## gaseous Ta(CH3CH2O)Cl4
ωB97X-D3(BJ) results
dipole moment μ: 3.88 D

## gaseous Ga(CH3CH2O)(C2H5)2
ωB97X-D3(BJ) results
dipole moment μ: 1.60 D

## gaseous Ta(CH3CH(CH3)O)I4
ωB97X-D3(BJ) results
dipole moment μ: 4.64 D

## gaseous PMe2(OiPr), name: isopropoxydimethylphosphine
ωB97M-V without VV10//ωB97X-D3(BJ) results
μ: 0.31 D

## gaseous Rh(EtCp)Cl2
ωB97X-D3(BJ) results
dipole moment μ: 8.65 D

## gaseous RuH(CH3)Cp(OH)(CO)
ωB97X-D3(BJ) results
dipole moment μ: 3.83 D

## gaseous C6H18Cl2NSbSi2 (SMILES C[Si](C)(C)[N]([Sb]([Cl])[Cl])[Si](C)(C)C), from the crystal with space group P-1, 4 formula units per primitive cell
rev-vdW-DF2 results
dipole moment μ: 3.78 D
average Sb-Cl bond distance: 2.401 Å
average Sb-N bond distance: 2.036 Å
average Si-N bond distance: 1.777 Å
average Si-C bond distance: 1.881 Å

## gaseous La2(C2H12B2N)6 (C2H12B2N has SMILES [BH3-][N+]([BH3-])(C)C), from the crystal with space group Pna21, 4 formula units per primitive cell, hypothetical packing copied from the Y analogue
rev-vdW-DF2 results
dipole moment μ: 0.00 D
average La-B bond distance: 2.957 Å